* amorphous In-Ga-Zn oxide (In:Ga:Zn = 4:1:1), O atom (bonded to 3 In; 3.24 Å from the defect) at an O vacancy (charge +2; the missing O was bonded to 3 In and 1 Ga; nearest metals In at 2.2 Å, In at 2.3 Å, In at 2.4 Å, Ga at 2.4 Å and In at 3.1 Å): LAK on r2SCAN geometries (remark: such values missed their lab check; a learned potential made the glass) ¹⁷O quadrupole coupling constant (C_Q) 4.94 MHz
* amorphous In-Ga-Zn oxide (In:Ga:Zn = 2:1:1), O atom (of a hydroxyl; neighbours Zn at 2.00 Å (which has 5 O), In at 2.18 Å (6 O), In at 2.25 Å (6 O); H at 1.007 Å; 1.01 Å from the defect) at interstitial H (charge +1; as a hydroxyl; nearest metals Ga at 2.4 Å, In at 2.5 Å, Zn at 2.6 Å, In at 2.6 Å and Zn at 3.0 Å): HSE06 on r2SCAN geometries (remark: such values missed their lab check; a learned potential made the glass) ¹⁷O quadrupole coupling constant (C_Q) -3.90 MHz, ηQ 0.39